Computed values

Task: estimate the r2SCAN result for Sn on Hf's site next to interstitial N in monoclinic HfO2 (P21/c) (charge +1) (remark: such values missed their lab check).
Answer: O 1s BE shift vs. defect-free bulk in the initial-state approximation (single atom 3.0 Å from the defect centre, higher-valued of 2 environments at this distance) 0.09 eV, O 1s binding energy shift relative to defect-free bulk in the initial-state approximation (single atom 3.1 Å from the defect centre) 0.43 eV, O 1s binding energy shift relative to defect-free bulk in the initial-state approximation (single atom 3.2 Å from the defect centre) 0.21 eV, O 1s binding energy shift relative to defect-free bulk in the initial-state approximation (single atom 3.4 Å from the defect centre) 0.07 eV and O 1s binding energy shift relative to defect-free bulk in the initial-state approximation (single atom 3.5 Å from the defect centre) 0.48 eV

Q: What does r2SCAN give for the Al-Ta pair (AlZr–TaHf) in ordered Hf0.5Zr0.5O2 (Pc) (-2 charge state, polar o-phase, Hf and Zr ordered on alternate (001) planes) (remark: such values missed their lab check)?
A: The O 1s binding energy shift relative to defect-free bulk in the initial-state approximation (single atom 0.7 Å from the defect centre) is 0.07 eV, the O 1s binding energy shift relative to defect-free bulk in the initial-state approximation (single atom 2.1 Å from the defect centre) is -0.46 eV, the O 1s binding energy shift relative to defect-free bulk in the initial-state approximation (single atom 2.3 Å from the defect centre) is -0.20 eV, the O 1s binding energy shift relative to defect-free bulk in the initial-state approximation (single atom 2.6 Å from the defect centre) is -0.32 eV, the O 1s binding energy shift relative to defect-free bulk in the initial-state approximation (single atom 2.8 Å from the defect centre) is -0.63 eV and the initial-state ΔBE(O 1s) w.r.t. perfect crystal (one atom at r = 3.0 Å from defect center, 3rd highest value of 3 site types at this r) is -0.82 eV.